Calculated properties

| formula | system | functional | remark | result |
|---|---|---|---|---|
| bare TiN(100) surface | reaction RuCpEt(CO)2 → C9H9O2Ru* + H* (by C-H scission, with the H going to the surface's N; RuCpEt(CO)2 = dicarbonyl(cyclopentadienyl)(ethyl)ruthenium), 1.16 nm² cell, gas at 10 Pa | transition-state theory on r2SCAN+rVV10 | this method missed its lab check on sticking probabilities; with estimated vibrations | log₁₀ of the Arrhenius prefactor for the surface reaction starting from the adsorbed state, in s⁻¹, at 250 °C 12.7; log10(k/s⁻¹) from the adsorbed state at 250 °C -2.8 |
| Si(110), with one H on each top Si atom | reaction Si3H8 → SiH2(SiH3)* + SiH3* (opening one of the surface's Si-Si bonds), 1.25 nm² cell, gas at 10 Pa | transition-state theory on HSE06-D3(BJ)//r2SCAN+rVV10 | r2SCAN+rVV10 missed its lab check on sticking probabilities; with estimated vibrations | lg(r$_{net}$ / s⁻¹) per site, competing pathways excluded, T = 150 °C -31.7; lg(r$_{net}$ / s⁻¹) per site, competing pathways excluded, T = 250 °C -25.8; lg(r$_{net}$ / s⁻¹) per site, competing pathways excluded, T = 350 °C -21.7; lg(r$_{net}$ / s⁻¹) per site, competing pathways excluded, T = 450 °C -18.7 |
| clean W(110) | reaction [C4H9S]* + Ru(EtCp)2 → EtCp* + [C4H9S]Ru(EtCp) (Ru(EtCp)2 = bis(ethylcyclopentadienyl)ruthenium) at a full inhibitor layer of butanethiol (bound by BuSH → C4H9S* + ½ H2; 6.1 per nm²), 1.48 nm² cell, gas at 10 Pa | transition-state theory on r2SCAN+rVV10 | not checked against measurements; an inhibitor lifts off the surface, over an unknown barrier; from a constrained structure, not a true saddle; its electronic state is in doubt; the final products' energy is unknown; with estimated vibrations | lg(r$_{net}$ / s⁻¹) per site, competing pathways excluded, T = 150 °C -91.1; lg(r$_{net}$ / s⁻¹) per site, competing pathways excluded, T = 250 °C -74.1; lg(r$_{net}$ / s⁻¹) per site, competing pathways excluded, T = 350 °C -62.4 |
| amorphous HfO$_{2}$ with 6.7 OH per 100 Å² of surface | reaction Mo(PhEt)2 → Mo(PhEt)* + PhEt (Mo(PhEt)2 = bis(ethylbenzene)molybdenum), 1.19 nm² cell, gas at 10 Pa | transition-state theory on rev-vdW-DF2//r2SCAN+rVV10 | not checked against measurements; one patch of a glass that a learned potential made; with estimated vibrations | Arrhenius activation energy for desorption of the gaseous product at 250 °C 0.47 eV; log10 k$_{des}$ (k$_{des}$ in s⁻¹) for the gaseous product at 250 °C 10.5 |
| clean Ru(0001) | reaction HfCl4 → HfCl3* + Cl* at a full inhibitor layer of acetone (bound by acetone → C3H5O* + ½ H2; 4.4 per nm²), 1.57 nm² cell, gas at 10 Pa | transition-state theory on rev-vdW-DF2//r2SCAN+rVV10 | not checked against measurements; from a constrained structure, not a true saddle; the inhibitors move aside, over an unknown barrier; the top may be a constrained point on the way into the layer; with estimated vibrations | Arrhenius activation energy of the reaction from the adsorbed state at 250 °C 0.18 eV; log10(k/s⁻¹) from the adsorbed state at 250 °C 11.4; decadic logarithm of the reverse reaction rate constant, k in s⁻¹, at 250 °C 6.4; log10 of the forward turnover frequency in s⁻¹ at 250 °C, neglecting the reverse reaction 2.6 |
| model native oxide of Mo: a-MoO$_{3}$, 4.1 OH nm⁻² | reaction O-H* + Ru(tmm)(CO)3 → O-Ru(CO)3(tmm·H)* (Ru(tmm)(CO)3 = tricarbonyl(trimethylenemethane)ruthenium) at a full inhibitor layer of aniline (bound by aniline + OH* → C6H6N* + H2O; 2.7 per nm²), 1.46 nm² cell | optB88-vdW//r2SCAN+rVV10 | not checked against measurements; a structure isn't fully relaxed; a surface atom is drawn up, over an unknown barrier; one patch of a glass that a learned potential made | reaction energy before product desorption, relative to the separated reactants -0.19 eV |
| amorphous Al$_{2}$O$_{3}$ with 7.2 OH per 100 Å² of surface | reaction O-[C3H9Si]* + InCp → O-In* + [C3H9Si]C5H5 (InCp = (cyclopentadienyl)indium) at a full inhibitor layer of (dimethylamino)trimethylsilane (bound by SiMe3(NMe2) + H* → SiC3H9* + C2H7N; 2.7 per nm²), less one molecule per cell,, 1.11 nm² cell, gas at 10 Pa | transition-state theory on HSE06-D3(BJ)//r2SCAN+rVV10 | not checked against measurements; one patch of a glass that a learned potential made; the slab has a lower form; with estimated vibrations | lg(r$_{net}$ / s⁻¹) per site, competing pathways excluded, T = 150 °C -17.7; lg(r$_{net}$ / s⁻¹) per site, competing pathways excluded, T = 250 °C -14.3; lg(r$_{net}$ / s⁻¹) per site, competing pathways excluded, T = 350 °C -11.9 |
| Co native oxide surface model: wurtzite CoO(0001), 5.7 OH/nm², all bridging | HfCl4 adsorbed on a full inhibitor layer of butylphosphonic acid (bound by BuPO3H2 → PC4H10O3* + H*; 2.8 per nm²), 1.40 nm² cell, gas at 10 Pa | transition-state theory on rev-vdW-DF2//r2SCAN+rVV10 | not checked against measurements; it binds more strongly between the inhibitors; this method nearly closes the oxide's gap; with estimated vibrations | base-10 logarithm of the equilibrium fractional coverage of the intact adsorbate at 250 °C, without reactions -1.5 |
| methylated amorphous SiO2 (a model of SiOCH), with 2.8 Si-CH3 and 1.4 OH per nm², carrying the product of O-H* + CoCp2 → O-Co(C5H5)* + CpH | reaction Co(C5H5)* + H2 → CoH* + CpH, 1.45 nm² cell, gas at 10 Pa | transition-state theory on ωB97M-V//r2SCAN+rVV10 | not checked against measurements; a spin crossing wasn't calculated; one patch of a glass that a learned potential made; the precursor's own reaction is doubtful; the slab may have a lower form | Arrhenius activation energy of the reaction from the adsorbed state at 250 °C 0.96 eV; log10(k/s⁻¹) from the adsorbed state at 250 °C 2.8; decadic logarithm of the reverse reaction rate constant, k in s⁻¹, at 250 °C 10.1; log10 of the forward turnover frequency in s⁻¹ at 250 °C, neglecting the reverse reaction -10.9 |
| clean Co(0001) | reaction RuCp2 → Ru(C5H5)* + C5H5* (RuCp2 = bis(cyclopentadienyl)ruthenium), 0.84 nm² cell, gas at 10 Pa | transition-state theory on rev-vdW-DF2//r2SCAN+rVV10 | this method missed its lab check on sticking probabilities; a higher saddle may lie on the way; crowded by its periodic images; the adsorbed molecule has a nearly broken bond; the product can fall back, so it assumes a further step that takes 1 s | lg(r$_{net}$ / s⁻¹) per site, competing pathways excluded, T = 150 °C 2.9; lg(r$_{net}$ / s⁻¹) per site, competing pathways excluded, T = 250 °C 4.0; lg(r$_{net}$ / s⁻¹) per site, competing pathways excluded, T = 350 °C 3.6; lg(r$_{net}$ / s⁻¹) per site, competing pathways excluded, T = 450 °C 1.8 |
| 4H-SiC(0001) with each outermost Si atom capped by a single OH | reaction O-H* + HfCp(NMe2)3 → O-Hf(NMe2)3* + CpH (HfCp(NMe2)3 = (cyclopentadienyl)tris(dimethylamido)hafnium), 0.98 nm² cell, gas at 10 Pa | transition-state theory on ωB97M-V//r2SCAN+rVV10 | r2SCAN+rVV10 missed its lab check on sticking probabilities; on the hexagonally stacked one of this polytype's two terraces; other bonds change too; the saddle may be that of another motion; with estimated vibrations | lg(r$_{net}$ / s⁻¹) per site, competing pathways excluded, T = 150 °C -19.5; lg(r$_{net}$ / s⁻¹) per site, competing pathways excluded, T = 250 °C -16.5; lg(r$_{net}$ / s⁻¹) per site, competing pathways excluded, T = 350 °C -14.5; lg(r$_{net}$ / s⁻¹) per site, competing pathways excluded, T = 450 °C -13.0 |
| Cu2O(100) with 5.6 bridging OH per nm² (a model of copper's native oxide), carrying the product of O-H* + MoF6 → O-MoF5* + HF | H2 adsorbed, 1.43 nm² cell | HSE06-D3(BJ)//r2SCAN+rVV10 | not checked against measurements; its electronic state is in doubt; the precursor's own reaction is doubtful | molecular adsorption energy (negative if bound) -0.09 eV |
| a-Si$_{3}$N$_{4}$ surface bearing 4.3 NH$_{2}$ groups and 4.3 NH groups per nm² | reaction [C2H4S2]H* + Hf(NMe2)4 → [C2H4S2]Hf(NMe2)3* + HNMe2 (Hf(NMe2)4 = tetrakis(dimethylamido)hafnium) at a full inhibitor layer of 1,2-ethanedithiol (bound by ethanedithiol + NH2* → C2H5S2* + NH3; 3.4 per nm²), less one molecule per cell,, 1.16 nm² cell, gas at 10 Pa | transition-state theory on ωB97M-V//r2SCAN+rVV10 | not checked against measurements; its edge-sharing tetrahedra may be unusually reactive; one patch of a glass that a learned potential made; the reference layer relaxed to a lower form; the slab has a lower form; with estimated vibrations | lg(r$_{net}$ / s⁻¹) per site, competing pathways excluded, T = 150 °C 4.0; lg(r$_{net}$ / s⁻¹) per site, competing pathways excluded, T = 250 °C 2.9; lg(r$_{net}$ / s⁻¹) per site, competing pathways excluded, T = 350 °C 1.9 |
| bare Cu(111) | reaction C4H7O2* + H2O → nPrCOOH + OH* at a full inhibitor layer of butanoic acid (bound by nPrCOOH → C4H7O2* + ½ H2; 6.1 per nm²), 1.48 nm² cell, gas at 10 Pa | transition-state theory on optB88-vdW//r2SCAN+rVV10 | r2SCAN+rVV10 missed its lab check on layers' densities and losses; a higher saddle may lie on the way; a lower path may exist; includes a rearrangement of the surface; may be too slow, as its settled product isn't used | lg(r$_{net}$ / s⁻¹) per site, competing pathways excluded, T = 150 °C -4.6; lg(r$_{net}$ / s⁻¹) per site, competing pathways excluded, T = 250 °C -3.4; lg(r$_{net}$ / s⁻¹) per site, competing pathways excluded, T = 350 °C -2.6; lg(r$_{net}$ / s⁻¹) per site, competing pathways excluded, T = 450 °C -2.1 |
| clean Mo(110) | reaction [C6H5N]H* + Al(iBu)3 → [C6H5N]Al(iBu)2* + isobutane (Al(iBu)3 = triisobutylaluminium) at a full inhibitor layer of aniline (bound by aniline → C6H6N* + ½ H2; 2.6 per nm²), 1.54 nm² cell, gas at 10 Pa | transition-state theory on rev-vdW-DF2//r2SCAN+rVV10 | not checked against measurements; with estimated vibrations | lg(r$_{net}$ / s⁻¹) per site, competing pathways excluded, T = 150 °C -3.7; lg(r$_{net}$ / s⁻¹) per site, competing pathways excluded, T = 250 °C -3.7; lg(r$_{net}$ / s⁻¹) per site, competing pathways excluded, T = 350 °C -3.7 |
| bare Mo(110) versus amorphous SiO2 with 4.1 OH per nm² | initial uptake of dimethylbis(methylcyclopentadienyl)hafnium with no inhibitor, precursor at 10 Pa | transition-state theory on r2SCAN+rVV10 (no better than guessing on published processes) | this method missed its lab check on sticking probabilities; first steps on ideal surfaces, not a film's selectivity; one patch of a glass that a learned potential made; the slab has a lower form; this approach missed its lab check on selectivity; uptake on Mo(110) may be too high | log10 of the uptake rate ratio of Mo(110) to SiO$_{2}$ at 150 °C 0.7; log10 of the uptake rate ratio of Mo(110) to SiO$_{2}$ at 250 °C 1.7; log10 of the uptake rate ratio of Mo(110) to SiO$_{2}$ at 350 °C 2.4 |
| amorphous InGaZnO$_{4}$ with 6.9 OH per 100 Å² of surface | reaction Hf(MeCp)2Me(OMe) → Hf(MeCp)2(OMe)* + Me* (with one of the surface's OH pulled off it and onto the Hf in the product's settled form, so that the unit has no bond to the surface; Hf(MeCp)2Me(OMe) = methoxo(methyl)bis(methylcyclopentadienyl)hafnium), 1.16 nm² cell, gas at 10 Pa | transition-state theory on rev-vdW-DF2//r2SCAN+rVV10 | this method missed its lab check on sticking probabilities; a product has no bond to the surface, and might desorb; one patch of a glass that a learned potential made; the product can fall back, so it assumes a further step that takes 1 s; the slab has a lower form; with estimated vibrations | lg(r$_{net}$ / s⁻¹) per site, competing pathways excluded, T = 150 °C 1.7; lg(r$_{net}$ / s⁻¹) per site, competing pathways excluded, T = 250 °C 0.2; lg(r$_{net}$ / s⁻¹) per site, competing pathways excluded, T = 350 °C -0.9; lg(r$_{net}$ / s⁻¹) per site, competing pathways excluded, T = 450 °C -3.1 |
| clean distorted cubic-phase TaN(100) | reaction Ru(C6H6)(chd) → C12H13Ru* + H* (by C-H scission, on the surface's metal atoms; Ru(C6H6)(chd) = (benzene)(1,3-cyclohexadiene)ruthenium), 1.54 nm² cell | r2SCAN+rVV10 | this method missed its lab check on barriers; a higher saddle may lie on the way; a lower path may exist; a structure isn't fully relaxed; the ideal slab's distortion is peculiar to this cell | transition-state level, with the zero of energy at the separated reactants -1.56 eV |
| Mo native oxide (a-MoO$_{3}$ model, OH density 4.1 nm⁻²) versus a-SiO$_{2}$ (OH density 4.1 nm⁻²) | initial uptake of (1,3-cyclohexadiene)(p-cymene)ruthenium with no inhibitor, precursor at 10 Pa | transition-state theory on optB88-vdW//r2SCAN+rVV10 (no better than guessing on published processes) | r2SCAN+rVV10 missed its lab check on sticking probabilities; first steps on ideal surfaces, not a film's selectivity; one patch of a glass that a learned potential made; the limits are for a further step that takes 1 s or no time; the slab has a lower form; this approach missed its lab check on selectivity; uptake on SiO2 may be too low; uptake on oxidised Mo is rough | lower limit of log10 of the uptake rate on oxidized Mo over that on SiO$_{2}$ at 150 °C 0.0; lower limit of log10 of the uptake rate on oxidized Mo over that on SiO$_{2}$ at 250 °C -1.8; lower limit of log10 of the uptake rate on oxidized Mo over that on SiO$_{2}$ at 350 °C -2.1; log10 of the oxidized-Mo/SiO$_{2}$ uptake rate ratio, upper limit, at 150 °C 4.1; log10 of the oxidized-Mo/SiO$_{2}$ uptake rate ratio, upper limit, at 250 °C 7.2; log10 of the oxidized-Mo/SiO$_{2}$ uptake rate ratio, upper limit, at 350 °C 8.7 |